{"formula": "Zr8C3N2", "sg": "#12", "case": "(1 1 0)-oriented surface, slab thickness = 11.1 Å", "xc": "PBEsol", "surface energy [J/m2]": 2.25}
{"formula": "Ga", "sg": "#63", "case": "(1 1 0)-oriented surface, slab thickness = 7.9 Å", "expt.": "Ga (Cmce): mean surface energy 0.767 J/m² (283 to 293 K)", "xc": "MACE-MPA-0 (machine-learned potential)", "surface energy [J/m2]": 0.40}
{"formula": "SrCo2GeP", "sg": "#107", "case": "(1 0 0)-oriented surface, slab thickness = 5.7 Å", "xc": "r2SCAN", "surface energy [J/m2]": 1.51}
{"formula": "LaTiO3", "sg": "#12", "case": "(1 0 0)-oriented surface, slab thickness = 13.1 Å", "xc": "MACE-MPA-0 (machine-learned potential)", "surface energy [J/m2]": 0.43}
{"formula": "CdGaNO", "sg": "#29", "case": "(0 1 0)-oriented surface, slab thickness = 13.8 Å", "xc": "HISS", "remark": "doubtful: it includes the strain energy of another functional's geometry", "surface energy [J/m2]": 0.98}
{"formula": "CaPb2Te3", "sg": "#71", "case": "(0 1 0)-oriented surface, slab thickness = 16.0 Å", "xc": "HSE06", "surface energy [J/m2]": 0.22}
{"formula": "La2AgSi", "sg": "#11", "case": "(0 1 0)-oriented surface, slab thickness = 8.8 Å", "xc": "PBEsol", "surface energy [J/m2]": 1.01}
{"formula": "Sc2GeS", "sg": "R-3m", "case": "(10-10) surface, 4.3 Å film", "xc": "HSE06", "remark": "doubtful: it includes the strain energy of another functional's geometry", "surface energy [J/m2]": 1.14}
{"formula": "MgCdS2", "sg": "Pmc21", "case": "(010) surface, 14.1 Å film", "xc": "LDA", "remark": "doubtful: it includes the strain energy of another functional's geometry", "surface energy [J/m2]": 0.50}
{"formula": "PtNiSb4", "sg": "#10", "case": "(1 1 0)-oriented surface, slab thickness = 12.6 Å", "xc": "PBEsol", "surface energy [J/m2]": 0.74}
{"formula": "Mn2B", "sg": "#140", "case": "(1 0 0)-oriented surface, slab thickness = 5.0 Å", "xc": "PBEsol", "surface energy [J/m2]": 4.15}
{"formula": "ordered W0.5Mo0.5GeSi", "sg": "#123", "case": "(1 1 0)-oriented surface, slab thickness = 6.9 Å", "xc": "r2SCAN", "surface energy [J/m2]": 2.09}
{"formula": "LaIr4Ge6", "sg": "I-42m", "case": "(001) surface, 4.5 Å film", "xc": "r2SCAN+SOC", "surface energy [J/m2]": 1.30}
{"formula": "Ti3Ir2In3", "sg": "#189", "case": "(10-10)-oriented surface, slab thickness = 19.0 Å", "xc": "r2SCAN", "surface energy [J/m2]": 1.87}
{"formula": "BaCaZn", "sg": "#129", "case": "(1 0 1)-oriented surface, slab thickness = 11.1 Å", "xc": "r2SCAN+SOC", "remark": "doubtful: it includes the strain energy of another functional's geometry", "surface energy [J/m2]": 0.58}
{"formula": "RhNi3", "sg": "#139", "case": "(1 0 0)-oriented surface, slab thickness = 3.5 Å", "xc": "HSEsol", "remark": "doubtful: it includes the strain energy of another functional's geometry", "surface energy [J/m2]": 2.10}
{"formula": "Fe2Pd8Sb", "sg": "#12", "case": "(1 0 0)-oriented surface, slab thickness = 20.0 Å", "xc": "r2SCAN", "surface energy [J/m2]": 1.84}
{"formula": "SrMgPd", "sg": "#62", "case": "(1 0 0)-oriented surface, slab thickness = 7.5 Å", "xc": "HSE06", "remark": "doubtful: it includes the strain energy of another functional's geometry", "surface energy [J/m2]": 0.78}
{"formula": "MgGa2Al2", "sg": "#139", "case": "(1 0 0)-oriented surface, slab thickness = 4.1 Å", "xc": "HISS", "remark": "doubtful: it includes the strain energy of another functional's geometry", "surface energy [J/m2]": 0.86}
{"formula": "V3N2", "sg": "R-3c", "case": "(0001) surface, 9.4 Å film", "xc": "LDA", "remark": "doubtful: it includes the strain energy of another functional's geometry", "surface energy [J/m2]": 3.19}
{"formula": "ZnVO3", "sg": "#2", "case": "(0 0 1)-oriented surface, slab thickness = 10.0 Å", "xc": "HSE06", "surface energy [J/m2]": 0.49}
{"formula": "SrZnSn2", "sg": "#11", "case": "(0 1 0)-oriented surface, slab thickness = 4.5 Å", "xc": "r2SCAN", "remark": "doubtful: the reference from which the result counts may be unsound", "surface energy [J/m2]": 0.64}
{"formula": "Co7Ni2", "sg": "P-31m", "case": "(10-10) surface, 11.0 Å film", "xc": "PBEsol", "surface energy [J/m2]": 2.87}
{"formula": "CrAl8", "sg": "#139", "case": "(0 0 1)-oriented surface, slab thickness = 3.9 Å", "xc": "r2SCAN", "surface energy [J/m2]": 1.26}
{"formula": "cubic Rb2PdI6", "case": "(1 1 1)-oriented surface, slab thickness = 12.8 Å", "xc": "rev-vdW-DF2", "surface energy [J/m2]": 0.16}
{"formula": "Co3Al2Si", "sg": "#123", "case": "(1 1 0)-oriented surface, slab thickness = 5.9 Å", "xc": "HISS", "remark": "doubtful: it includes the strain energy of another functional's geometry", "surface energy [J/m2]": 1.68}
{"formula": "CaAg2Zn2", "sg": "#139", "case": "(1 0 0)-oriented surface, slab thickness = 8.2 Å", "xc": "HSE06", "remark": "doubtful: it includes the strain energy of another functional's geometry", "surface energy [J/m2]": 0.76}
{"formula": "ordered Ga0.6Al0.4P0.4Sb0.6", "sg": "#160", "case": "(11-20)-oriented surface, slab thickness = 4.1 Å", "xc": "PBEsol", "surface energy [J/m2]": 0.49}
{"formula": "Ti2NbIn", "sg": "Fm-3m", "case": "(110) surface, 9.2 Å film", "xc": "HSE06", "remark": "doubtful: it includes the strain energy of another functional's geometry", "surface energy [J/m2]": 1.84}
{"formula": "Sc4RhAu2Ag", "sg": "#166", "case": "(10-10)-oriented surface, slab thickness = 5.4 Å", "xc": "HISS", "remark": "doubtful: it includes the strain energy of another functional's geometry", "surface energy [J/m2]": 1.39}
{"formula": "Nb3Rh", "sg": "#225", "case": "(1 1 0)-oriented surface, slab thickness = 9.0 Å", "xc": "r2SCAN", "surface energy [J/m2]": 2.36}
{"formula": "Cu2AlBS4", "sg": "#82", "case": "(1 0 0)-oriented surface, slab thickness = 10.1 Å", "xc": "PBEsol", "surface energy [J/m2]": 1.19}